First-principles data

HISS run on VFeMo6B8 (Cm) finished: calculated energy gap = 0.00 eV
HSE06 run on Ti4ZnInO2 (P-6m2), Ti_In^×, supercell size: 32 atoms, reference: pure elements (remark: doubtful: it includes the strain energy of another functional's geometry) finished: E_form = -0.87 eV
r²SCAN run on ZrTe, Br_Te in a sheet, on 1 of 18 sublattice sites finished: unit cell dimension a = 3.776 angstrom, distance between the outermost atomic planes = 4.344 angstrom, mean dopant–neighbour distance over the 5 closest atoms = 2.893 angstrom, per-atom area change ΔA/A_0 = -0.461 %
r²SCAN run on Fe10Si (C2/m) finished: net spin moment = 2.29 Bohr magnetons per atom